Calculated properties

compound; system; functional; remark; ¹⁷O NMR quadrupolar coupling parameter C_Q [MHz]
a-InGaZnO4 (cooling rate 3 K/ps); "O atom (bonded to 1 In, 2 Ga and 1 Zn; 2.74 Å from the defect) at an O vacancy holding two H (charge 0; as two H on metals; the missing O was bonded to 1 In, 1 Ga and 2 Zn; nearest metals Ga at 1.9 Å, Zn at 2.2 Å, In at 2.4 Å, Zn at 2.5 Å and Ga at 3.5 Å)"; HSE06 on r2SCAN geometries; "such values missed their lab check; a learned potential made the glass"; -4.24